Computed values

γ-GaSe (space group #160), neutral gallium antisite on the selenium site (site 2 of 2), calculated in a cell of 28 atoms
functional: PBE+D3
M_tot per cell: 0.995 μ_B
maximum spin magnetic moment on a single atom: 0.270 μ_B

Al2NP (space group #8), germanium replacing phosphorus, -2.25% biaxial strain in the (10-10) plane (indexed on the ordered cell), 1 in 8
functional: DFT (PBE)
remark: doubtful
M_tot per cell: 0.480 μ_B
maximum spin magnetic moment on a single atom: 0.060 μ_B

graphite (C) (space group P63/mmc), neutral H interstitial, 36-atom cell
functional: DFT (r2SCAN)
M_tot per cell: 1 μ_B
maximum spin magnetic moment on a single atom: 0.096 μ_B

AlGaO3 (space group #4), nitrogen replacing oxygen (next to 1 Al and 2 Ga), N doping level: 8.33%
functional: DFT (PBEsol)
M_tot per cell: 1 μ_B
maximum spin magnetic moment on a single atom: 0.535 μ_B

Al2PAs (space group P-4m2), neutral As vacancy (site 2 of 2), 24-atom cell
functional: PBE+D3
remark: doubtful
M_tot per cell: 0.332 μ_B
maximum spin magnetic moment on a single atom: 0.030 μ_B

O9Pb3Ti2Zr (space group #99), fluorine replacing oxygen (site 6 of 6), 1 in every 18 substituted
functional: DFT (PBE)
remark: doubtful
M_tot per cell: 0.250 μ_B
maximum spin magnetic moment on a single atom: 0.089 μ_B

O3-type CrNaS2, cobalt replacing chromium, 1 in every 7 substituted
functional: DFT (PBEsol)
M_tot per cell: 18 μ_B
maximum spin magnetic moment on a single atom: 2.668 μ_B

NbS2Se2V (space group #156), arsenic replacing selenium (next to 3 Nb), 1 in every 8 substituted
functional: rev-vdW-DF2
remark: doubtful
M_tot per cell: 2.672 μ_B